[PET-OMat-S (machine-learned potential)] CoIrNiRuSi₈ (Pmm2) (remark: doubtful: the cell and its end members may not have kept one structure): alloy formation enthalpy from the Pmmm parent compounds RuCo₂NiSi₈ and RuIr₂NiSi₈ = 3.677 meV atom⁻¹